Simulation summary

- hydroxylated α-Al2O3(0001), with 15.3 bridging OH per nm², surface O atom (bonded to 2 Al, and to Al of the adsorbate; accepting an H bond from O; 0.1 Å above the adsorbate-free surface's top heavy atom) beside the adsorbed product of the step O-H* + AlH3(NEtMe2) → O-AlH2(NEtMe2)* + H2, coverage 0.73 per nm²: r²SCAN+rVV10 (remark: the product may have lower forms) d_min(O–Al) 1.80 Å, maximum bond distance r_max(O–Al) 1.93 Å, O–Al(ads) bond length 1.79 Å, H···A distance as acceptor A in O–H···A 2.25 Å
- clean AlN(10-10) slab, O atom (bonded to 3 Al of the surface) of reacted W(CO)6 (split into C6O5W (on Al and N) and O (on Al)), surface concentration Γ = 1.08 nm⁻²: r²SCAN+rVV10 (remark: other products may be lower) shortest O–Al bond length to the surface 1.79 Å, longest O–Al(surf) bond length 1.83 Å, height z (z = 0 at the top heavy atom of the adsorbate-free surface) -0.2 Å